LAK on r²SCAN geometries run on amorphous InGaZnO4 of low density (5.53 g/cm³), O atom (bonded to 1 Ga and 2 Zn at 1.84 to 1.95 Å), defect-free, quenched sample 8 (remark: such values missed their lab check; a learned potential made the glass) finished: ¹⁷O NMR quadrupolar coupling parameter C_Q = 5.18 MHz